Calculated properties

[LDA] Zr₂InAl (space group P4/mmm), (110) facet, 4.3 Å thin film (remark: doubtful: it includes the strain energy of another functional's geometry): surface energy = 1.68 J/m²
[SevenNet-l3i5 (machine-learned potential)] Ti₂Cr₂AlC₃ MAX phase: bulk modulus = 189 GPa
[r2SCAN+D3(BJ)-ATM] La₂ScTiO₆ (space group P2₁/c), (010) facet, 11.3 Å thin film: electron affinity = 2.27 eV
[BLYP] Zn3Al (space group P4/mmm), neutral Zn-on-Al antisite, 32-atom cell: density of states within about 0.4 eV of the Fermi level = 0.296 states/eV per atom
[MACE-MPA-0 (machine-learned potential)] MgLa2FeSe3S3 (space group R3): volume = 22.4 Å³ per atom
[r2SCAN] Ca₂MgPAs (space group Cmc2₁): lattice constant a = 4.218 Å, lattice constant b = 15.94 Å, lattice constant c = 7.287 Å
[HSE06] ScAuIn₅ (space group P4/mmm), V_In× center (12-fold site), supercell size: 28 atoms, reference: pure elements (remark: doubtful: it includes the strain energy of another functional's geometry): formation energy = -0.01 eV
[PBEsol] Ga₅AlP₂Sb₄ (space group P1), V_Ga× center (site 3 of 3), supercell size: 24 atoms, reference: pure elements (remark: doubtful): formation energy = 2.23 eV
[PBEsol] RbPt₂Se₃ (space group R3̄m), V_Rb× center, supercell size: 24 atoms, reference: pure elements: formation energy = 2.83 eV
[optB88-vdW] MgLuAlO₄ (space group R3m), (112̄0) facet, 8.4 Å thin film: computed smallest direct gap = 3.471 eV
[HSE06] Nb₂W₂Mo₃ (space group C2/m) (remark: doubtful: it includes the strain energy of another functional's geometry): formation energy = -0.09 eV per atom
[AM05] SnSi₆CGe₆ (space group P1), V_Ge× center (site 2 of 6), supercell size: 28 atoms, reference: pure elements (remark: doubtful: it includes the strain energy of another functional's geometry): formation energy = 2.73 eV
[SCAN] W₃Al (space group Pm3̄n), In_Al center, 1 in every 8 substituted (remark: doubtful: it includes the strain energy of another functional's geometry): substitution energy = 2.06 eV
[PBEsol] Lu₂Cr₂CSi₂ (space group Fmmm): computed band gap = 0.00 eV
[PBEsol+D3(BJ)] AuBO₂ (space group C2/c): hole mass (harmonic mean over directions) = 1.710 m_e
[vdW-DF3-opt2] LaIr2GeSi (space group I4mm), (100) surface, 12.4 Å film: work function = 4.34 eV